Calculated properties

K substituting for Au at the Σ7 (321)[-111] symmetric tilt grain boundary in fcc Au, one K atom per 0.32 nm² of boundary, pulled along its normal at 0 K with the lateral lattice held, 44-site bicrystal 5.1 Å across at its narrowest with boundaries 12 Å apart
functional: r2SCAN
remark: a rearranged structure's, as it gave way in part first, so it may depend much on the loading steps
average transverse stress at the maximum normal stress, tensile positive: 5.4 GPa
τ$_{b}$ at peak σ$_{n}$: 0.0 GPa

hcp Ru symmetric tilt grain boundary with boundary plane (10$\bar{1}$5) and tilt axis [1$\bar{2}$10], cutoff 450 eV, 60-site bicrystal, shortest transverse dimension 2.7 Å, GBs spaced 12 Å, strained in tension along the normal at 0 K with transverse lattice vectors frozen
functional: r2SCAN
average transverse stress at the maximum normal stress, tensile positive: 13.3 GPa
τ$_{b}$ at peak σ$_{n}$: 0.0 GPa